Calculated properties

formula; space group; method; volume [Å³ per atom]
rhombohedral Cd₃GaSbTe₃; R3m, No. 160; r2SCAN+D3; 33.0
orthorhombic ThTeCl₂; Pnma, No. 62; r²SCAN; 32.2
tetragonal CsK₂Na₂; I4/mmm, No. 139; r²SCAN; 71.1
tetragonal Na₂PuF₈; I4/mmm, No. 139; r²SCAN; 14.3